Computed values

Formula, Symmetry, Functional, Calcium electric field gradient (V_zz) [×10²¹ V/m²], EFG asymmetry (Ca), Ca NQCC (absolute value) [MHz], Highest pure quadrupole resonance frequency of calcium [MHz], Iodine electric field gradient (V_zz) [×10²¹ V/m²], EFG asymmetry (I)
calcium diiodide, P-3m1, r²SCAN+rVV10, 0.171, 0.00, 0.169, 0.036, -1.86, 0.00